Compound  Space group  Functional  Lattice constant a [Å]  Lattice constant b [Å]  Lattice constant c [Å]  Density [g/cm³]  Mean distance to the nearest neighbour [Å]  Β of the conventional cell [°]
SnGe3Se4  Pm  rev-vdW-DF2  4.417  3.963  11.21  5.521  2.615  90.41